Simulation summary

Compound; Symmetry; Method; Result
AgYCaSe3; Cmcm; r2SCAN shifted to the HSE06 gap; "refractive index at 589 nm (along a) 2.86; refractive index at 589 nm (along b) 2.85; refractive index at 589 nm (along c) 2.81"
CuGd2CsTeS3; Cmcm; r2SCAN+rVV10; band centre from the valence band top (filled shells, S 3p) -2.86 eV
GdCo3P2; Pmmn; DFT (r2SCAN); magnetic moment 1.38 μB per atom
Sc2Ni2Al; C2/c; DFT (r2SCAN); "plasma frequency 3.28 eV; rms Fermi velocity 3.12 ×10⁵ m/s; resistivity times mean free path 15.3 ×10⁻¹⁶ Ω m²; lowest plasma frequency 2.47 eV; highest plasma frequency 4.03 eV; resistivity times mean free path along best axis 10.4 ×10⁻¹⁶ Ω m²"
Ir8Mg3B6; Fmmm; DFT (r2SCAN); "mean Bader basin volume (Mg) 6.1 Å³; mean Bader basin volume (Ir) 19.6 Å³; mean Bader basin volume (B) 7.4 Å³"
Yb2AlSi2; P4/mbm; DFT (r2SCAN); resistivity times mean free path along worst axis 19.1 ×10⁻¹⁶ Ω m²
Al3Ga2Ca2Ba; P6_3/mmc; DFT (r2SCAN); "unscreened plasma energy of free electrons 2.82 eV; least unscreened plasma energy over polarisations 2.19 eV; lowest plasmon 11.67 eV; sunlight absorbed by an opaque piece 43 %; daylight through a 10 nm film 22 %; width of hyperbolic range 0.00 eV"
In6CuBa; P4/mmm; DFT (r2SCAN); "nearest neighbours (In–In) 2.79 Å; nearest neighbours (Cu–In) 2.83 Å; nearest neighbours (Ba–In) 3.71 Å"
Mo3V13; Amm2; DFT (r2SCAN); "states at the Fermi level per eV per atom of its element (V 3d) 1.22; states at the Fermi level per eV per atom of its element (Mo 4d) 0.42"
Ni4InSb; Cmcm; DFT (r2SCAN); "plasma frequency 3.24 eV; rms Fermi velocity 3.12 ×10⁵ m/s; resistivity times mean free path 17.0 ×10⁻¹⁶ Ω m²; lowest plasma frequency 2.65 eV; highest plasma frequency 3.62 eV; resistivity times mean free path along best axis 14.0 ×10⁻¹⁶ Ω m²"
η-carbide Mn3W3C; -; DFT (r2SCAN); "states at the Fermi level per eV per atom of its element (W 5d) 0.46; states at the Fermi level per eV per atom of its element (Mn 3d) 0.43; states at the Fermi level per eV per atom of its element (C 2p) 0.052"
Zn3PtSr2; Fmmm; DFT (r2SCAN); "reflectance (450 nm) 50 %; reflectance (550 nm) 62 %; reflectance (633 nm) 60 %; reflectance (650 nm) 61 %"